{"formula": "SrIr2Ge2", "sg": "I4/mmm", "case": "Ru substituting for Ir, 1 in 10", "xc": "r2SCAN+SOC", "remark": "doubtful: it includes the strain energy of another functional's geometry", "substitution energy [eV]": 0.14}
{"formula": "TaNbW2Se8", "sg": "P3m1", "xc": "r2SCAN+rVV10", "density of states within about 0.4 eV of the Fermi level [states/eV per atom]": 0.361}
{"formula": "Ag2S3", "sg": "Fdd2", "case": "(010) surface plane, film thickness 12.3 Å", "xc": "PBEsol+D3", "remark": "doubtful: it includes the strain energy of another functional's geometry", "surface energy [J/m²]": 0.38}
{"formula": "Ga6PSb5", "sg": "Pm", "xc": "DFT (LDA)", "density of states within about 0.4 eV of the Fermi level [states/eV per atom]": 0.058}
{"formula": "TmCo2Ge2", "sg": "I4/mmm", "case": "(100) surface plane, film thickness 3.9 Å", "xc": "SOGGA", "work function [eV]": 4.16}
{"formula": "TiNi4", "sg": "I4/m", "case": "(110) surface, 15.9 Å film", "xc": "WC", "work function [eV]": 4.28}
{"formula": "NaCaClBr2", "sg": "Cmcm", "case": "(100) surface, 4.1 Å film", "xc": "r2SCAN+D3(BJ)", "electron affinity [eV]": 2.41}
{"formula": "Cs2InBr2Cl3", "sg": "Fmm2", "xc": "TPSS", "remark": "doubtful: it includes the strain energy of another functional's geometry", "formation energy [eV per atom]": -1.57}